1. orthorhombic FeAsO4 (Pnma): r²SCAN+U net magnetization 0.0 μB/atom
2. Ta2CN (I41/amd): r²SCAN volume 11 Å^3/atom